crystal  system  theory  remark  result
an isolated pair of neutral K and Zn atoms  lowest electronic state found, relative to the separate atoms  scalar-relativistic ωB97M-V  not checked against measurements  interatomic potential at 1.8 Å 5.862 eV; interatomic potential at 2 Å 3.571 eV; interatomic potential at 2.2 Å 2.244 eV; interatomic potential at 2.4 Å 1.322 eV; interatomic potential at 2.6 Å 0.741 eV; interatomic potential at 2.8 Å 0.385 eV
isolated neutral Al–W diatomic system  zero of energy at infinitely separated atoms, lowest electronic state obtained  scalar-relativistic LDA  not checked against measurements; lacks spin-orbit coupling, which matters here  interatomic potential at 0.9 Å 174.0 eV; interatomic potential at 1 Å 111.5 eV; interatomic potential at 1.1 Å 71.05 eV; interatomic potential at 1.2 Å 45.16 eV; interatomic potential at 1.3 Å 28.82 eV; interatomic potential at 1.4 Å 18.40 eV
an isolated pair of neutral Be and I atoms  lowest electronic state found, relative to the separate atoms  scalar-relativistic r2SCAN  not checked against measurements  interatomic potential at 1 Å 50.72 eV; interatomic potential at 1.1 Å 34.37 eV; interatomic potential at 1.2 Å 22.81 eV; interatomic potential at 1.3 Å 14.50 eV; interatomic potential at 1.4 Å 8.569 eV; interatomic potential at 1.5 Å 4.409 eV
isolated neutral Sn–Hf diatomic system  zero of energy at infinitely separated atoms, lowest electronic state obtained  scalar-relativistic PBE0  not checked against measurements  interatomic potential at 0.4 Å 7986.9 eV; interatomic potential at 0.45 Å 5495.2 eV; interatomic potential at 0.5 Å 3889.0 eV; interatomic potential at 0.6 Å 2103.9 eV; interatomic potential at 0.7 Å 1203.3 eV; interatomic potential at 0.8 Å 706.7 eV